Simulation summary

Mo₂O₃ in P6₃22 was studied in r2SCAN+U, where its largest altermagnetic band splitting equals 0.30 eV, its average altermagnetic (AM) splitting of opposite-spin bands equals 0.030 eV and its stabilization energy of the best altermagnetic state over the best non-altermagnetic state equals 39.9 meV per magnetic atom.
BiCu(CO₃)₂ in P2₁/c was studied in r2SCAN+rVV10, where its calculated band gap equals 2.08 eV.